HoNiSb (space group F-43m); vdW-DF2; energy of formation: -0.80 eV per atom
Ba(IO<sub>3</sub>)<sub>2</sub>·H<sub>2</sub>O (space group C2/c, no. 15); revPBE+D3; energy of formation: -1.04 eV per atom [measured: formation enthalpy -1337 kJ/mol for Ba(IO3)2(H2O), or -1.155 eV/atom (monoclinic, 298 K)]
Hf3Ge2 (space group P4/mbm); MACE-MPA-0 (a learned potential that was trained on PBE), at its own relaxed structure and not DFT's; energy of formation: -0.71 eV per atom
α-BaZn<sub>2</sub>As<sub>2</sub> (space group Pnma, no. 62); MS2; energy of formation: -0.71 eV per atom
Pb3Bi2S6 (space group Cmcm); LDA; energy of formation: -0.47 eV per atom
rock-salt RbCl (space group Fm-3m); r²SCAN0; energy of formation: -2.25 eV per atom [measured: formation enthalpy -2.256 eV/atom (B1, 298.15 K)]
Mg3Cd (space group P63/mmc); optB86b-vdW; energy of formation: -0.08 eV per atom [measured: formation enthalpy -22 kJ/mol for Mg3Cd, or -0.058 eV/atom (D019)]
LaRh (space group Cmcm, no. 63); HSEsol; energy of formation: -0.85 eV per atom [measured: formation enthalpy -113 kJ/mol (298 K, high temperature calorimetry)]
URu2Si2 (space group I4/mmm); RPBE; energy of formation: -0.68 eV per atom
red bronze KMo3O9 (space group C2/m); LDA; energy of formation: -2.29 eV per atom
yellow-phase CsSnI<sub>3</sub>; AM05; energy of formation: -0.93 eV per atom
L21 Ni<sub>2</sub>HfSn; PBEsol; energy of formation: -0.53 eV per atom